Calculated properties

formula & space group & system & method & remark & result \\
\hline
OsTiO$_{3}$ & R-3, No. 148 & - & r2SCAN+U+rVV10 & - & calculated E$_{g}$^dir 0.77 eV \\
K$_{6}$MgTa$_{2}$P$_{6}$O$_{24}$ & P-3, No. 147 & (0001) slab & DD-RSH-CAM, as a correction to r2SCAN+rVV10 & - & IP (DD-RSH-CAM) 8.19 eV; EA (DD-RSH-CAM) 0.15 eV \\
SnTi$_{5}$Ag$_{12}$S$_{18}$ & P3, No. 143 & - & HSE06 & - & calculated bandgap energy 1.56 eV \\
MoMg$_{3}$O$_{6}$ & R-3, No. 148 & - & HSE06 & - & calculated bandgap energy 3.82 eV \\
GeSi7C8 & P63mc & (11-20) surface, against: water & HSE06, as a correction to r2SCAN+rVV10 & - & IP_HSE06 6.35 eV; HSE06 electron affinity 3.25 eV \\
Co$_{5}$Fe$_{4}$ & I4/mmm, No. 139 & - & r2SCAN & - & cell volume per atom 11.4 Å3/atom \\
Sc2TiO5 & Cmcm & - & r2SCAN & - & cell volume per atom 12.5 Å3/atom \\
Cu$_{2}$RbI$_{3}$ & Cmcm, No. 63 & - & r2SCAN & - & B$_{0}$ 14 GPa \\
Ca$_{2}$Li$_{10}$Te$_{3}$Se$_{4}$ & P-3m1, No. 164 & neutral Se vacancy defect, Se-rich growth conditions & r2SCAN+rVV10 & - & defect formation energy 5.05 eV \\
CuZnGaSi3S3 & C2/m & - & r2SCAN+rVV10 & - & calculated bandgap energy 0.00 eV \\
SnKIBr$_{2}$ & Pnma, No. 62 & - & r2SCAN & - & B$_{0}$ 16 GPa \\
AgLa$_{6}$Sb$_{5}$ & Cmcm, No. 63 & - & r2SCAN & - & enthalpy of formation -1.30 eV atom⁻¹ \\
Cs5HI4 & P4/m & - & r2SCAN+rVV10, without spin-orbit coupling, averaged at 300 K, over all directions & - & average effective mass of holes 5.18 m_e \\
NaGa2Mo6N9 & P-6 & - & r2SCAN & - & cell volume per atom 11.8 Å3/atom \\
Al$_{3}$Rh$_{2}$La & Cmcm, No. 63 & - & r2SCAN & - & ρ 6.39 g/cm^3; ΔE vs. competing phases 28 meV per atom; cohesive energy E$_{c}$ 5.18 eV atom⁻¹; DOS(E$_{F}$) 0.45 per eV per atom \\
AuAg$_{7}$P$_{8}$N$_{16}$ & P-4, No. 81 & (101) slab & r2SCAN & may be polar & γ$_{surf}$ 1.49 J m-2 \\
AlNbN2 & P63/mmc & (10-10) surface & r2SCAN & - & electron work function 3.35 eV \\
IrLi$_{3}$ & P-6m2, No. 187 & - & r2SCAN+rVV10 & - & cell volume per atom 15.1 Å3/atom \\
CuCa$_{15}$O$_{16}$ & I-4m2, No. 119 & - & the learned potential PET-OMATPES (at r2SCAN0's structures) & - & energy of formation ΔE$_{f}$ from a machine-learned interatomic potential -2.651 eV atom⁻¹; MLIP-predicted E(compound) − E(mixture of competing compositions) 470 meV per atom; pressure predicted by a machine-learning interatomic potential for the DFT-relaxed cell 2.2 GPa \\
ErPt2 & Fd-3m & (110) surface, another cut & r2SCAN & - & γ$_{surf}$ 1.59 J m-2 \\
ordered MgIn$_{0.2}$Ga$_{1.2}$Al$_{0.6}$Te$_{4}$ & C2, No. 5 & - & HSE06 & - & calculated bandgap energy 2.00 eV \\
V$_{2}$KO$_{5}$ & C2/m, No. 12 & - & r2SCAN & the magnetic order is undecided & total magnetic moment per atom 0.12 μB per atom \\
Li3Y4AgSe2S6 & R-3m & - & r2SCAN & - & total magnetic moment per atom 0.00 μB per atom \\
K2PbSnI2Cl4 & P21/c, No. 14 & (0 1 0) surface plane & r2SCAN+rVV10 & - & γ$_{surf}$ 0.21 J m-2 \\
SmTe$_{2}$I & Cmcm, No. 63 & - & r2SCAN+rVV10 & - & enthalpy of formation -1.12 eV atom⁻¹ \\
BeZnPb$_{4}$Si$_{4}$O$_{14}$ & P-4, No. 81 & - & r2SCAN & - & cell volume per atom 13.5 Å3/atom \\
Gd$_{2}$Si$_{2}$O$_{7}$ & C2/m, No. 12 & - & r2SCAN & - & total magnetic moment per atom 0.00 μB per atom \\
SnSrCs$_{2}$O$_{4}$ & I-4, No. 82 & - & HSE06 & - & enthalpy of formation -1.84 eV atom⁻¹ \\
La$_{2}$SiO$_{5}$ & P2$_{1}$/c, No. 14 & - & r2SCAN & - & electronic contribution to the dielectric constant 3.63; lowest optical phonon frequency at Γ 83 cm^-1; highest zone-centre phonon wavenumber with the longitudinal-optical (LO) correction 1024 cm^-1 \\
CaHf15O31 & P1 & - & HSE06 & - & calculated energy gap including spin-orbit interaction 5.06 eV \\
Rh$_{7}$Hf$_{6}$As$_{3}$Te$_{4}$ & R3, No. 146 & (10-10) slab & r2SCAN & may be polar & γ$_{surf}$ 1.45 J m-2 \\
In$_{2}$Mg$_{9}$O$_{12}$ & C2/m, No. 12 & - & r2SCAN & - & calculated bandgap energy 3.98 eV \\